{"compound": "Al5 In1 N4 P2", "space_group": "Cm, no. 8", "system": "neutral Al vacancy defect (site 1 of 5), supercell of 36 atoms", "method": "PBEsol", "mean density of states in a window of roughly ±0.4 eV centred on E_F [states/eV per atom]": 0.060}
{"compound": "Al2 Pd1", "space_group": "Fm-3m, no. 225", "method": "r2SCAN", "mean density of states in a window of roughly ±0.4 eV centred on E_F [states/eV per atom]": 0.379}
{"compound": "Au2 Cu3", "space_group": "P4/m, no. 83", "system": "Pt at the Au position, site fraction 1/12", "method": "PBEsol", "mean density of states in a window of roughly ±0.4 eV centred on E_F [states/eV per atom]": 0.271}
{"compound": "Mo1 Nb1 P3 Ta1", "space_group": "P3m1, no. 156", "system": "W at the Ta position, site fraction 1/4", "method": "WC", "mean density of states in a window of roughly ±0.4 eV centred on E_F [states/eV per atom]": 0.379}
{"compound": "Nb3S4", "space_group": "P63/m", "system": "Ag substituting for Nb, 1 in 12", "method": "r2SCAN", "mean density of states in a window of roughly ±0.4 eV centred on E_F [states/eV per atom]": 0.375}
{"compound": "Au8 Ca3 Si3", "space_group": "P-1, no. 2", "system": "Ag at the Au position (site 4 of 4), site fraction 1/16", "method": "PBEsol", "mean density of states in a window of roughly ±0.4 eV centred on E_F [states/eV per atom]": 0.363}
{"compound": "N6 Sc1 Ti5", "space_group": "C2/m, no. 12", "system": "neutral N vacancy defect (site 1 of 2), supercell of 36 atoms", "method": "PBEsol", "mean density of states in a window of roughly ±0.4 eV centred on E_F [states/eV per atom]": 0.386}
{"compound": "Cr1 Ir2", "space_group": "P-62m, no. 189", "system": "neutral Ir vacancy defect (13-fold site), supercell of 27 atoms", "method": "PBEsol", "mean density of states in a window of roughly ±0.4 eV centred on E_F [states/eV per atom]": 1.000}
{"compound": "Mg4RhCu3", "space_group": "P4/mmm", "system": "Fe substituting for Rh, 1 in 4", "method": "MS-PBEl", "mean density of states in a window of roughly ±0.4 eV centred on E_F [states/eV per atom]": 0.379, "degree of spin polarisation around E_F [%]": -4.36, "net magnetic moment of the simulation cell (spin only) [μ_B]": 2.86, "maximum atom-resolved spin moment [μ_B]": 2.589}
{"compound": "Ca1 Cu1 Sb1", "space_group": "P6₃/mmc, no. 194", "system": "neutral Ca vacancy defect, supercell of 24 atoms", "method": "PBEsol", "mean density of states in a window of roughly ±0.4 eV centred on E_F [states/eV per atom]": 0.381}
{"compound": "Cu5 Sc1", "space_group": "F-43m, no. 216", "method": "HSE06", "mean density of states in a window of roughly ±0.4 eV centred on E_F [states/eV per atom]": 0.440, "polycrystalline shear modulus in the Voigt-Reuss-Hill approximation [GPa]": 39.69, "Hill Young's modulus E_H [GPa]": 106.6, "elastic stiffness constant C11 [GPa]": 163.8, "elastic stiffness constant C12 [GPa]": 88.06, "elastic stiffness constant C44 [GPa]": 40.95}
{"compound": "In3BiTe4", "space_group": "I4/mmm", "system": "neutral Bi-on-Te antisite (next to 1 Bi and 5 In), 32-atom cell", "method": "HSE06", "mean density of states in a window of roughly ±0.4 eV centred on E_F [states/eV per atom]": 0.403}